DFT-r2SCAN predicts that monoclinic Cd<sub>2</sub>SiF<sub>8</sub> (C2/m, no. 12) has an electron density of states mass of 0.53 m_e, an effective density of conduction states at 300 K of 9.6e+18 per cm³, a distance to the next conduction band of 2.85 eV, a hole mass of 3.0 m_e, a hole density of states mass of 17 m_e and an effective density of valence states at 300 K of 1.7e+21 per cm³.
DFT-r2SCAN gives LiHgZn₂F₈ (Cmmm) a largest spin moment within a sphere of 0.28 μB.
r2SCAN+U predicts that monoclinic Zn<sub>3</sub>Mn<sub>3</sub>As<sub>4</sub>O<sub>16</sub> (P2<sub>1</sub>/c, no. 14) has a magnetic moment of 0.00 μB per atom.
DFT-r2SCAN gives trigonal AlZnScGe<sub>2</sub> (P3m1, no. 156) a reflectance (450 nm) of 55 %, a reflectance (550 nm) of 45 %, a reflectance (633 nm) of 48 % and a reflectance (650 nm) of 49 %.
DFT-r2SCAN gives monoclinic IrAg<sub>2</sub>F<sub>8</sub> (C2/m, no. 12) a Curie temperature of 115 K, a mean field temperature of 226 K, a Curie Weiss temperature of 126 K and a magnon bandwidth of 382 meV.
DFT-r2SCAN predicts that orthorhombic W<sub>3</sub>Ti (Immm, no. 71) has a colour CIELAB (L*) of 80, a colour CIELAB (a*) of 1, a colour CIELAB (b*) of 3 and a colour CIELAB (C*) of 3.
DFT-r2SCAN predicts that monoclinic AlCu (P2<sub>1</sub>/m, no. 11) has a unscreened plasma energy of free electrons of 6.12 eV, a least unscreened plasma energy over polarisations of 5.58 eV, a lowest plasmon of 16.82 eV, a plasmonic quality −ε1/ε2 at 633 nm of 0.09, a sunlight absorbed by an opaque piece of 32 % and a daylight through a 10 nm film of 13 %.
r2SCAN+U predicts that monoclinic FeDyGe<sub>2</sub>O<sub>7</sub> (C2/m, no. 12) has a formation energy of -2.37 eV per atom.